Computed values

| Crystal | Functional | Result |
|---|---|---|
| AlBr$_{3}$ adspecies on the Al termination of Al$_{3}$Ti(110) | rev-vdW-DF2 | shortest interfacial Al–Ti bond, adsorbate Al to surface Ti 2.72 angstrom; shortest Al_ads–Al_surf distance 2.96 angstrom; shortest interfacial Br–Al bond, adsorbate Br to surface Al 2.52 angstrom; length of the longest Al-Br bond within the adsorbed species 2.56 angstrom |
| AlClF2 adsorbed on Al-terminated γ-TiAl(110) | rev-vdW-DF2 | shortest interfacial Al–Ti bond, adsorbate Al to surface Ti 2.76 angstrom; shortest Al_ads–Al_surf distance 2.77 angstrom; shortest interfacial F–Al bond, adsorbate F to surface Al 1.90 angstrom; intra-adsorbate Al–Cl bond length 2.15 angstrom; intra-adsorbate Al–F bond length 1.84 angstrom |